DFT results

Experiment gives PdCl2 (phase not stated) a cohesive energy of 2.83 eV per atom (heats of formation). Experiment gives PdCl2 (rhombic, Pnnm) a density of 4 g/cm³. At the r2SCAN meta-GGA level, palladous chloride (PdCl2) (#14) shows a ρ of 4.22 g cm⁻³, a formation energy with respect to competing phases of -138 meV/atom and a cohesive energy of 2.90 eV per atom.
At the r2SCAN+D4 level, Zr2CCl2 (P-3m1) shows a ρ of 4.75 g cm⁻³, a formation energy with respect to competing phases of -123 meV/atom and an electronic DOS g(EF) of 0.28 per eV per atom.
At the r2SCAN meta-GGA level, Ta2Os3IrZn2 (#224) shows a ρ of 17.62 g cm⁻³, a formation energy with respect to competing phases of 26 meV/atom, a cohesive energy of 6.58 eV per atom and an electronic DOS g(EF) of 0.50 per eV per atom.
According to r2SCAN meta-GGA, LaTaO4 (C2/c) has a ρ of 7.70 g cm⁻³, a formation energy with respect to competing phases of 19 meV/atom and a cohesive energy of 7.38 eV per atom.
At the r2SCAN+U level, NaAg3Bi2Ni4V6O24 (C2/c) shows a ρ of 5.80 g cm⁻³ and a formation energy with respect to competing phases of 16 meV/atom.
According to r2SCAN+rVV10, ordered Ga0.5Al0.5Ge0.5Si0.5As (#156) has a ρ of 4.34 g cm⁻³, a formation energy with respect to competing phases of 27 meV/atom and a cohesive energy of 3.95 eV per atom.
According to r2SCAN meta-GGA, CaP2N4 (#4) has a ρ of 3.27 g cm⁻³, a formation energy with respect to competing phases of -164 meV/atom and a cohesive energy of 5.04 eV per atom.
According to r2SCAN+rVV10, Ge3Te2 (P-3m1) has a ρ of 5.59 g cm⁻³, a formation energy with respect to competing phases of 134 meV/atom, a cohesive energy of 3.36 eV per atom and an electronic DOS g(EF) of 0.08 per eV per atom.
At the r2SCAN meta-GGA level, Sr3LaTi4N8 (#11) shows a ρ of 5.11 g cm⁻³, a formation energy with respect to competing phases of 17 meV/atom, a cohesive energy of 5.77 eV per atom and an electronic DOS g(EF) of 0.21 per eV per atom.
At the r2SCAN+rVV10 level, Pt3HfS8 (#164) shows a ρ of 7.05 g cm⁻³, a formation energy with respect to competing phases of 72 meV/atom and a cohesive energy of 4.85 eV per atom.
According to r2SCAN meta-GGA, Ti3TaN4 (Pm-3m) has a ρ of 8.06 g cm⁻³, a formation energy with respect to competing phases of 64 meV/atom, a cohesive energy of 6.86 eV per atom and an electronic DOS g(EF) of 0.42 per eV per atom.
According to r2SCAN+rVV10, BeSiS3 (#20) has a ρ of 2.46 g cm⁻³, a formation energy with respect to competing phases of 37 meV/atom and a cohesive energy of 4.49 eV per atom.
According to r2SCAN+rVV10, BiAl2Sn3P2Se4S8I (#1) has a ρ of 3.82 g cm⁻³ and a cohesive energy of 3.59 eV per atom.
At the r2SCAN+rVV10 level, La2BiTe (#166) shows a ρ of 7.26 g cm⁻³, a formation energy with respect to competing phases of -1 meV/atom, a cohesive energy of 4.95 eV per atom and an electronic DOS g(EF) of 0.46 per eV per atom.
At the r2SCAN meta-GGA level, LiBa2GaP2S (#119) shows a ρ of 4.54 g cm⁻³, a formation energy with respect to competing phases of 62 meV/atom and a cohesive energy of 3.92 eV per atom.
According to r2SCAN meta-GGA, Li21Cr6Mn2Si16H2F17 (#139) has a ρ of 3.54 g cm⁻³, a formation energy with respect to competing phases of 31 meV/atom, a cohesive energy of 4.21 eV per atom and an electronic DOS g(EF) of 0.02 per eV per atom.
Experimentally, FeTe2 (Pnnm) has a density of 8.094 g/cm³ (300 K) and a cohesive energy of 3.02 eV per atom (atomization enthalpy at 298 K, from formation enthalpy). At the r2SCAN meta-GGA level, iron ditelluride (FeTe2) (#205) shows a ρ of 6.97 g cm⁻³, a formation energy with respect to competing phases of 47 meV/atom, a cohesive energy of 3.11 eV per atom and an electronic DOS g(EF) of 0.46 per eV per atom.
According to r2SCAN+rVV10, NbNiTe5 (Cmcm) has a ρ of 7.04 g cm⁻³, a formation energy with respect to competing phases of -17 meV/atom, a cohesive energy of 3.83 eV per atom and an electronic DOS g(EF) of 0.27 per eV per atom.
Experimentally, ScTe (hexagonal, P63/mmc) has a density of 5.65 g/cm³ (298 K). At the r2SCAN+rVV10 level, scandium monotelluride (ScTe) (#129) shows a ρ of 5.71 g cm⁻³, a formation energy with respect to competing phases of 59 meV/atom, a cohesive energy of 4.66 eV per atom and an electronic DOS g(EF) of 0.61 per eV per atom.
According to rev-vdW-DF2, Sn(NH3)ICl (#1) has a ρ of 3.53 g cm⁻³ and a formation energy with respect to competing phases of 6 meV/atom.
At the r2SCAN+rVV10 level, BaSrMg2Zn2P4 (P21/m) shows a ρ of 3.90 g cm⁻³, a formation energy with respect to competing phases of 31 meV/atom and a cohesive energy of 3.51 eV per atom.
Measurements on BiSe (nevskite, P-3m1) find a density of 8.31 g/cm³ (from X-ray cell). At the HSE06+D3 level, BiSe (C2/m) shows a ρ of 7.62 g cm⁻³.
At the r2SCAN meta-GGA level, V4Be2C5 (#164) shows a ρ of 5.12 g cm⁻³, a formation energy with respect to competing phases of 68 meV/atom, a cohesive energy of 6.30 eV per atom and an electronic DOS g(EF) of 0.26 per eV per atom.
In the lab, TiO (C2/m) shows a density of 4.93 g/cm³ (α, monoclinic, theoretical density). According to r2SCAN+U, α-titanium(II) oxide has a ρ of 4.77 g cm⁻³ and a formation energy with respect to competing phases of 19 meV/atom.